Computed values

We ran DFT-PBEsol on the point defect Al_Mn in Mn₂VPO₇ in Cm, #8 (1 out of 8) (remark: doubtful: the cell isn't fully relaxed) and found that its net spin moment of the cell is 36 μB and its largest spin moment on one atom is 4.074 μB.
We ran DFT-HSE06 on the (001) surface of RuInO4 in P2/c (10.4 Å film) (remark: not the ground state) and found that its largest spin moment on one atom is 1.703 μB.
We ran DFT-PBEsol on a (110)-oriented surface of Sc₂RuCo in Fm3̄m, #225 (film thickness 4.4 Å) and found that its density of states within about 0.2 eV of the Fermi level is 1.466 states/eV per atom, its spin polarisation near the Fermi level is -53.65 % and its largest spin moment on one atom is 0.697 μB.
When Ga₄C₃ in C2/m, #12 is calculated with DFT-PBEsol (remark: doubtful: two programs disagree under PBEsol), the volume is 12.3 Å³ per atom.